- bare Mo(110), reaction toluidine → C7H8N* + H* (by C-H scission; toluidine = p-toluidine), 1.12 nm² cell: r2SCAN+rVV10 C-H distance at the transition state (a bond that the reaction breaks) 1.42 Å, lower bound on the transition state's imaginary frequency 727 cm-1, zero-point correction to the transition-state energy (relative to the separated reactants) -0.20 eV
- bare W(110), reaction Ru(dmbd)(CO)3 → C9H9O3Ru* + H* (by C-H scission; Ru(dmbd)(CO)3 = tricarbonyl(2,3-dimethylbutadiene)ruthenium), 1.13 nm² cell: r2SCAN+rVV10 C-H distance at the transition state (a bond that the reaction breaks) 1.53 Å, lower bound on the transition state's imaginary frequency 1062 cm-1
- bare Cu(111) slab, reaction Ru(chd)(CO)3 → RuC8H7O2* + H* + CO* (in which further bonds part too; Ru(chd)(CO)3 = tricarbonyl(1,3-cyclohexadiene)ruthenium), supercell area of 0.88 nm²: r2SCAN+rVV10 C-H distance at the transition state (a bond that the reaction breaks) 1.79 Å, lower bound on the transition state's imaginary frequency 669 cm-1
- bare Ru(0001) slab, reaction SiMe2(C2H4CF3)(NMe2) → C7H15F3NSi* + H* (by C-H scission; SiMe2(C2H4CF3)(NMe2) = (dimethylamino)dimethyl(3,3,3-trifluoropropyl)silane), supercell area of 1.01 nm²: r2SCAN+rVV10 (remark: crowded by its periodic images) C-H distance at the transition state (a bond that the reaction breaks) 1.44 Å, lower bound on the transition state's imaginary frequency 875 cm-1, zero-point correction to the transition-state energy (relative to the separated reactants) -0.17 eV
- bare TiN(100), reaction AlMe2(OiPr) → C5H12AlO* + H* (by C-H scission, on the surface's metal atoms; AlMe2(OiPr) = isopropoxodimethylaluminium), 1.16 nm² cell: r2SCAN+rVV10 C-H distance at the transition state (a bond that the reaction breaks) 1.80 Å, lower bound on the transition state's imaginary frequency 891 cm-1, zero-point correction to the transition-state energy (relative to the separated reactants) -0.11 eV